Compound	Symmetry	Method	Result
Rb2TiAl2P4	P42/mcm	TASK	theoretical difference between the minimum direct gap and the fundamental gap with the TASK functional 0.09 eV
Be2GaF7 (01-15) surface	R-3	r²SCAN	surface energy per unit area 0.64 J/m²